{"compound": "B₂Li₃O₆Sc", "space_group": "P2₁/c, #14", "method": "r2SCAN", "average Li vibrational frequency ωav [1/cm]": 394, "average Sc vibrational frequency ωav [1/cm]": 287, "average B vibrational frequency ωav [1/cm]": 898, "average O vibrational frequency ωav [1/cm]": 490}
{"compound": "CaAl9ZrO15(BO3)", "space_group": "P63/m", "method": "r2SCAN", "average Ca vibrational frequency ωav [1/cm]": 197, "average Al vibrational frequency ωav [1/cm]": 430, "average Zr vibrational frequency ωav [1/cm]": 252, "average B vibrational frequency ωav [1/cm]": 930, "average O vibrational frequency ωav [1/cm]": 529}
{"compound": "AgCuIn₂Se₄", "space_group": "I4̄2m, #121", "method": "r²SCAN+rVV10", "⟨ωph⟩ [1/cm]": 131, "Debye temperature θD from the average phonon frequency [K]": 251, "width of the largest phonon bandgap [1/cm]": 24, "ZPE [meV atom⁻¹]": 24.3, "gravimetric heat capacity at constant volume (298 K) [J g⁻¹ K⁻¹]": 0.267}
{"compound": "CuNiGaF6", "space_group": "P-31c", "method": "r²SCAN+U", "⟨ωph⟩ [1/cm]": 268, "Debye temperature θD from the average phonon frequency [K]": 515, "width of the largest phonon bandgap [1/cm]": 11, "ZPE [meV atom⁻¹]": 49.9, "gravimetric heat capacity at constant volume (298 K) [J g⁻¹ K⁻¹]": 0.624}
{"compound": "CFNSSn", "space_group": "Pnma, #62", "method": "r²SCAN+rVV10", "average Sn vibrational frequency ωav [1/cm]": 104, "average C vibrational frequency ωav [1/cm]": 747, "average N vibrational frequency ωav [1/cm]": 534, "average S vibrational frequency ωav [1/cm]": 225, "average F vibrational frequency ωav [1/cm]": 233}
{"compound": "AlCuS₂", "space_group": "P4̄m2, #115", "method": "r2SCAN", "average Cu vibrational frequency ωav [1/cm]": 118, "average Al vibrational frequency ωav [1/cm]": 322, "average S vibrational frequency ωav [1/cm]": 283}
{"compound": "O₃PbZr", "space_group": "Cm, #8", "method": "r2SCAN", "average Pb vibrational frequency ωav [1/cm]": 69, "average Zr vibrational frequency ωav [1/cm]": 223, "average O vibrational frequency ωav [1/cm]": 362}
{"compound": "perovskite F₃MnNa", "method": "r²SCAN+U", "average Na vibrational frequency ωav [1/cm]": 177, "average Mn vibrational frequency ωav [1/cm]": 209, "average F vibrational frequency ωav [1/cm]": 247}
{"compound": "Li2Ni3AsO8", "space_group": "R-3", "method": "r²SCAN+U", "average Li vibrational frequency ωav [1/cm]": 413, "average Ni vibrational frequency ωav [1/cm]": 315, "average As vibrational frequency ωav [1/cm]": 303, "average O vibrational frequency ωav [1/cm]": 493}
{"compound": "MgCr2SnSe6", "space_group": "R3", "method": "r2SCAN", "average Mg vibrational frequency ωav [1/cm]": 224, "average Cr vibrational frequency ωav [1/cm]": 203, "average Sn vibrational frequency ωav [1/cm]": 129, "average Se vibrational frequency ωav [1/cm]": 148}
{"compound": "HgInPSe", "space_group": "R3m, #160", "method": "r²SCAN+rVV10", "average Hg vibrational frequency ωav [1/cm]": 60, "average In vibrational frequency ωav [1/cm]": 120, "average P vibrational frequency ωav [1/cm]": 291, "average Se vibrational frequency ωav [1/cm]": 146}
{"compound": "Cu₃O₆Sc", "space_group": "Cmmm, #65", "method": "r2SCAN", "⟨ωph⟩ [1/cm]": 372, "Debye temperature θD from the average phonon frequency [K]": 713, "width of the largest phonon bandgap [1/cm]": 0, "ZPE [meV atom⁻¹]": 69.2, "gravimetric heat capacity at constant volume (298 K) [J g⁻¹ K⁻¹]": 0.568}
{"compound": "B₂CoIr₅Mg₂", "space_group": "P4/mbm, #127", "method": "r2SCAN", "average Mg vibrational frequency ωav [1/cm]": 260, "average Co vibrational frequency ωav [1/cm]": 223, "average Ir vibrational frequency ωav [1/cm]": 132, "average B vibrational frequency ωav [1/cm]": 521}
{"compound": "FeRuSnTi", "space_group": "F4̄3m, #216", "method": "r2SCAN", "⟨ωph⟩ [1/cm]": 201, "Debye temperature θD from the average phonon frequency [K]": 386, "width of the largest phonon bandgap [1/cm]": 0, "ZPE [meV atom⁻¹]": 37.4, "gravimetric heat capacity at constant volume (298 K) [J g⁻¹ K⁻¹]": 0.284}
{"compound": "CuPt-ordered In₀.₅Ga₀.₅P", "space_group": "R3m, #160", "method": "r2SCAN", "average In vibrational frequency ωav [1/cm]": 129, "average Ga vibrational frequency ωav [1/cm]": 166, "average P vibrational frequency ωav [1/cm]": 303}
{"compound": "AlGaMgSe₂Te₂", "space_group": "C2, #5", "method": "r²SCAN+rVV10", "average Mg vibrational frequency ωav [1/cm]": 230, "average Ga vibrational frequency ωav [1/cm]": 169, "average Al vibrational frequency ωav [1/cm]": 300, "average Te vibrational frequency ωav [1/cm]": 105, "average Se vibrational frequency ωav [1/cm]": 140}